DFT results

When Fe2WAl in P4/mmm, #123 is calculated with r2SCAN meta-GGA, the plasma energy ħω_p is 3.36 eV, the r.m.s. Fermi speed is 3.60 ×10⁵ m/s, the product of resistivity and mean free path is 16.9 ×10⁻¹⁶ Ω m², the minimum unscreened plasma frequency is 2.41 eV, the ωp,max is 3.75 eV and the best-axis ρλ is 14.2 ×10⁻¹⁶ Ω m².
When Sr2CuAu3Zn4 in P-4m2 is calculated with r2SCAN meta-GGA, the plasma energy ħω_p is 5.34 eV, the r.m.s. Fermi speed is 7.47 ×10⁵ m/s, the product of resistivity and mean free path is 13.6 ×10⁻¹⁶ Ω m², the minimum unscreened plasma frequency is 4.21 eV, the ωp,max is 5.82 eV and the best-axis ρλ is 11.3 ×10⁻¹⁶ Ω m².
When CuAg8Ga2 in C2/m, #12 is calculated with r2SCAN meta-GGA, the plasma energy ħω_p is 6.98 eV, the r.m.s. Fermi speed is 10.9 ×10⁵ m/s, the product of resistivity and mean free path is 11.4 ×10⁻¹⁶ Ω m², the minimum unscreened plasma frequency is 6.66 eV, the ωp,max is 7.14 eV and the best-axis ρλ is 11.0 ×10⁻¹⁶ Ω m².
When Hf3Ru in Immm, #71 is calculated with r2SCAN meta-GGA, the plasma energy ħω_p is 3.89 eV, the r.m.s. Fermi speed is 3.64 ×10⁵ m/s, the product of resistivity and mean free path is 13.4 ×10⁻¹⁶ Ω m², the minimum unscreened plasma frequency is 3.53 eV, the ωp,max is 4.37 eV and the best-axis ρλ is 10.3 ×10⁻¹⁶ Ω m².
When NdRu2Ge2 in I4/mmm, #139 is calculated with r2SCAN meta-GGA, the plasma energy ħω_p is 4.48 eV, the r.m.s. Fermi speed is 5.90 ×10⁵ m/s, the product of resistivity and mean free path is 15.2 ×10⁻¹⁶ Ω m², the minimum unscreened plasma frequency is 3.69 eV, the ωp,max is 5.74 eV and the best-axis ρλ is 9.97 ×10⁻¹⁶ Ω m².
When PuAl2 in Fd-3m, #227 is calculated with r2SCAN meta-GGA, the plasma energy ħω_p is 4.20 eV, the r.m.s. Fermi speed is 4.59 ×10⁵ m/s, the product of resistivity and mean free path is 14.9 ×10⁻¹⁶ Ω m² and the spin polarization of the current is -30 %.
We ran r2SCAN meta-GGA on Y3RhO in Cmcm, #63 and found that its plasma energy ħω_p is 2.32 eV, its r.m.s. Fermi speed is 2.61 ×10⁵ m/s, its product of resistivity and mean free path is 26.6 ×10⁻¹⁶ Ω m², its minimum unscreened plasma frequency is 1.53 eV, its ωp,max is 2.68 eV and its best-axis ρλ is 19.5 ×10⁻¹⁶ Ω m².
We ran r2SCAN meta-GGA on RhIr2Pd in R-3m and found that its plasma energy ħω_p is 7.52 eV, its r.m.s. Fermi speed is 5.08 ×10⁵ m/s, its product of resistivity and mean free path is 5.04 ×10⁻¹⁶ Ω m², its minimum unscreened plasma frequency is 6.78 eV, its ωp,max is 7.86 eV and its best-axis ρλ is 4.64 ×10⁻¹⁶ Ω m².
When Ba3Ga2As4 in C2/m is calculated with r2SCAN+rVV10, the plasma energy ħω_p is 0.45 eV, the r.m.s. Fermi speed is 2.30 ×10⁵ m/s, the product of resistivity and mean free path is 618 ×10⁻¹⁶ Ω m², the minimum unscreened plasma frequency is 0.21 eV, the ωp,max is 0.71 eV and the best-axis ρλ is 271 ×10⁻¹⁶ Ω m².
When ScZrN in P-6m2, #187 is calculated with r2SCAN meta-GGA, the plasma energy ħω_p is 2.17 eV, the r.m.s. Fermi speed is 3.10 ×10⁵ m/s, the product of resistivity and mean free path is 35.3 ×10⁻¹⁶ Ω m², the minimum unscreened plasma frequency is 1.36 eV, the ωp,max is 2.48 eV and the best-axis ρλ is 29.6 ×10⁻¹⁶ Ω m².
We ran r2SCAN meta-GGA on TaV2Sb in Ama2, #40 and found that its plasma energy ħω_p is 1.75 eV, its r.m.s. Fermi speed is 2.20 ×10⁵ m/s, its product of resistivity and mean free path is 37.9 ×10⁻¹⁶ Ω m², its minimum unscreened plasma frequency is 1.69 eV, its ωp,max is 1.83 eV and its best-axis ρλ is 35.2 ×10⁻¹⁶ Ω m².
When HgSn3SbAs in P2_1/m, #11 is calculated with r2SCAN+rVV10, the plasma energy ħω_p is 6.16 eV, the r.m.s. Fermi speed is 9.70 ×10⁵ m/s, the product of resistivity and mean free path is 13.8 ×10⁻¹⁶ Ω m², the minimum unscreened plasma frequency is 4.85 eV, the ωp,max is 6.83 eV and the best-axis ρλ is 11.8 ×10⁻¹⁶ Ω m².